With r2SCAN+rVV10, we obtain for two-layer Pt2SbTe2 (remark: this method failed a lab check: work of separation) a work of adhesion of 0.563 J/m².

Calculations on hexagonal C(0001)/tetragonal SnO2(100) with r2SCAN+rVV10 (remark: this method failed a lab check: work of separation) yield an interfacial work of separation of 0.34 J/m².